Within ωB97M-V//ωB97X-D3(BJ), the gas-phase dissociation Si(OMe)2(OEt)⁺ → Si(OMe)2⁺ + OEt (remark: not checked against measurements; a structure keeps a stray imaginary mode) is found to have a ΔE_diss(0 K) of 5.32 eV.

Within HSE06 on r2SCAN geometries, an O atom (bonded to 1 In, 1 Ga and 1 Zn; 2.60 Å from the defect) at interstitial H (charge -1; as H on metal; nearest metals In at 1.9 Å, Ga at 2.0 Å, Ga at 2.1 Å, Ga at 2.8 Å and Zn at 3.4 Å) in amorphous In-Ga-Zn-O (In:Ga:Zn = 4:2:3) (remark: such values missed their lab check; a learned potential made the glass; usually not the lowest form at this charge) is found to have a ¹⁷O quadrupolar coupling constant C_Q of 5.66 MHz.

manganese at the Σ13 (431) symmetric tilt boundary about the [-111] axis in fcc copper (substituting for Cu, 3.07 solute atoms per nm²) was studied in DFT (r2SCAN), where its minimum Mn-Cu distance equals 2.56 Å, its manganese solute charge by Bader partitioning equals 0.80 e, its Δδn (normal expansion, relative to clean GB) equals 0.07 Å and its magnetic moment at the Mn solute site equals 4.16 μB.

substrate-free 1L 2H-MoTe2 with one Y adatom was studied in hybrid DFT (HSE06) (remark: such values missed their lab check), where its transition level ε(+2/+1) measured from the VBM equals 0.24 eV, its transition level ε(+2/+1) measured down from the CBM equals 1.33 eV, its defect level ε(+2/+1) with respect to the vacuum level equals -4.97 eV, its transition level ε(+1/0) measured from the VBM equals 0.83 eV, its transition level ε(+1/0) measured down from the CBM equals 0.74 eV and its defect level ε(+1/0) with respect to the vacuum level equals -4.38 eV.

Within transition-state theory on rev-vdW-DF2//r2SCAN+rVV10, H2 adsorbed on a full inhibitor layer of trimethoxy(propyl)silane (bound by Si(nPr)(OMe)3 + H* → SiC5H13O2* + CH4O; 2.5 per nm²) on amorphous HfO2 with 6.7 OH per 100 Å² of surface (1.19 nm² cell, gas at 10 Pa) (remark: r2SCAN+rVV10 missed its lab check on layers' densities and losses; one patch of a glass that a learned potential made; the reference surface relaxed to a lower form) is found to have a log10 of the equilibrium fractional coverage by the intact molecule at 250 °C, ignoring reactions of -6.8.

Within PBEsol on rescaled r2SCAN geometries, P interstitial migration in W (wolfram) (Im-3m) (remark: not checked against measurements; the barrier differs much at the rougher settings that chose the path) is found to have an activation barrier for 3D migration neglecting zero-point vibrational energy of 0.35 eV and an Em for 3D diffusion (incl. r2SCAN ZPE) of 0.32 eV.

Within r2SCAN-D4//ωB97X-D3(BJ), the gas-phase reaction Al(CH3CH(CH3)O)(CH3)2 + HOSiH2OSiH2OH → Al(OSiH2OSiH2OH)(CH3)2 + CH3CH(CH3)OH (path: proton relay through the neighboring OH; second reactant: a molecular model of a pair of neighbouring silanols; surface modeled: silica) (remark: not checked against measurements; the saddle lies below the separated products; the direct proton transfer may be lower) is found to have an activation enthalpy at 298 K relative to the separated reactants on the singlet surface of -123.7 kJ mol⁻¹.

NbBe3 (R-3m) (r2SCAN structure) was studied in r2SCAN+SOC + Boltzmann transport with a constant relaxation time (remark: the same calculation in r2SCAN missed its lab check on Hall coefficients for a constant mean free path), where its ordinary RH at 295 K (H ∥ a, low-field limit, negative if electron-like) equals 0.331 ×10⁻¹⁰ m³/C, its ordinary weak-field Hall coefficient at 295 K with the field along the c axis (negative for electron-like carriers) equals -4.77 ×10⁻¹⁰ m³/C and its ordinary ⟨RH⟩ (295 K, B → 0, orientation average) equals -1.37 ×10⁻¹⁰ m³/C.

the reaction Sc(acac)2* + H* → Sc(acac)* + Hacac* on Al/Sc-terminated Al3Sc(111) (Hacac: acetylacetone (enol), acac: acetylacetonate) was studied in rev-vdW-DF2 (remark: this method missed its lab check; the saddle is only one stage's, and another may be higher; the barrier may be too low, as DFT didn't follow the whole path; DFT didn't follow the whole path; the saddle is mainly another motion than the bond's breaking), where its activation barrier with respect to the separately adsorbed reactants equals 2.69 eV.

gaseous SnCl2(NMe2) (name: dichloro(dimethylamido)tin) was studied in binary-encounter-Bethe (BEB) theory on Hartree-Fock orbitals with an ωB97M-V threshold (remark: not checked against measurements; its ionization threshold is unsure), where its total electron impact ionisation cross-section at 10 eV equals 0.299 Å², its total electron impact ionisation cross-section at 12 eV equals 0.954 Å², its total electron impact ionisation cross-section at 15 eV equals 3.20 Å², its total electron impact ionisation cross-section at 20 eV equals 7.16 Å², its total electron impact ionisation cross-section at 30 eV equals 12.7 Å² and its total electron impact ionisation cross-section at 50 eV equals 16.9 Å².

A Ga atom (neighbours O at 1.80, 1.81 and 1.82 Å; nearest metal Zn at 2.96 Å; 1.92 Å from the defect) at an O vacancy (charge +1; the missing O was bonded to 2 In, 1 Ga and 1 Zn; nearest metals Zn at 1.7 Å, Ga at 1.9 Å, In at 2.3 Å, In at 2.7 Å and Zn at 3.8 Å) in low-density amorphous InGaZnO4 (5.53 g/cm³) was studied in HSE06 on r2SCAN geometries (remark: a learned potential made the glass; this form is never the stable one in HSE06), where its integrated s spin density within the atom's PAW sphere equals 0.011 electrons, its α minus β p-electron population in the atom's PAW sphere equals 0.034 electrons and its d component of the site-projected spin magnetisation (PAW sphere) equals 0.015 electrons.

Within rev-vdW-DF2//r2SCAN+rVV10, Ga(iPr)3 adsorbed on α-cristobalite SiO2(101) with 4.9 single silanols per nm² (coverage 0.61 per nm², intact) (remark: the same calculation in r2SCAN+rVV10 missed its lab check) is found to have a ΔE_ads (negative means binding) of -0.89 eV.